HfZrO₄ in Pc, complex formed by an O monovacancy and Sr substituting for Hf, polar orthorhombic phase, Hf and Zr in alternate (001) planes, charge +1, spin 1/2, on the O site with 2 Hf and 1 Zr at a mean 2.11 Å, about C1 symmetry, nucleus: Sr with 7 O at 2.30 to 2.72 Å, part of the defect, 2.65 Å from the atom with the most spin | HSE (remark: this charge is never the stable one; the isotropic part lacks core polarization) | smallest-magnitude principal value of the ⁸⁷Sr hyperfine tensor: -0.42 MHz | intermediate-magnitude principal value of the ⁸⁷Sr hyperfine tensor: -0.44 MHz | principal HFCC A(⁸⁷Sr), greatest in magnitude: -5.46 MHz